DFT results

r²SCAN+rVV10 gives C8H7IO4 [Fdd2] a nearest neighbours (C–H) of 1.08 Å, a nearest neighbours (C–O) of 1.21 Å, a nearest neighbours (C–C) of 1.33 Å and a nearest neighbours (C–I) of 2.08 Å. r2SCAN gives MnSbS2 [R-3m] a nearest neighbours (Mn–S) of 2.43 Å and a nearest neighbours (Sb–S) of 2.69 Å. r2SCAN gives rhombohedral Mn$_{3}$Sn$_{2}$ [R$\bar{3}$m] a nearest neighbours (Mn–Mn) of 2.75 Å and a nearest neighbours (Mn–Sn) of 2.79 Å. r²SCAN+rVV10 predicts that CsPu2Cl8 [P4/mmm] has a nearest neighbours (Pu–Cl) of 2.80 Å and a nearest neighbours (Cs–Cl) of 3.47 Å. r2SCAN gives orthorhombic HoReB$_{4}$ [Pbam] a nearest neighbours (B–B) of 1.74 Å, a nearest neighbours (Re–B) of 2.31 Å and a nearest neighbours (Ho–B) of 2.65 Å. r²SCAN+rVV10 predicts that orthorhombic Sr$_{3}$YSe$_{4}$ [Cmmm] has a nearest neighbours (Y–Se) of 2.94 Å and a nearest neighbours (Sr–Se) of 3.04 Å. r2SCAN gives tetragonal Zr$_{3}$S [I$\bar{4}$] a nearest neighbours (Zr–S) of 2.67 Å. r2SCAN gives orthorhombic ordered Ba$_{0.5}$Sr$_{0.5}$Sn [Cmcm] a nearest neighbours (Sn–Sn) of 2.94 Å, a nearest neighbours (Sr–Sn) of 3.51 Å and a nearest neighbours (Ba–Sn) of 3.61 Å. r2SCAN predicts that monoclinic HfNbNiSi$_{2}$ [C2/m] has a nearest neighbours (Ni–Si) of 2.24 Å, a nearest neighbours (Nb–Si) of 2.62 Å and a nearest neighbours (Hf–Si) of 2.72 Å. r2SCAN predicts that cubic Nb$_{6}$VSn [Pm$\bar{3}$] has a nearest neighbours (Nb–Nb) of 2.51 Å, a nearest neighbours (Nb–V) of 2.90 Å and a nearest neighbours (Nb–Sn) of 2.95 Å. r²SCAN+rVV10 gives C10H13ClN2O4 [P21] a nearest neighbours (H–N) of 1.03 Å, a nearest neighbours (C–H) of 1.08 Å, a nearest neighbours (C–O) of 1.21 Å, a nearest neighbours (O–N) of 1.23 Å, a nearest neighbours (C–C) of 1.38 Å and a nearest neighbours (H–Cl) of 2.18 Å. r2SCAN predicts that tetragonal Ti$_{2}$NbRh$_{3}$ [P4/mmm] has a nearest neighbours (Ti–Rh) of 2.60 Å and a nearest neighbours (Nb–Rh) of 2.86 Å.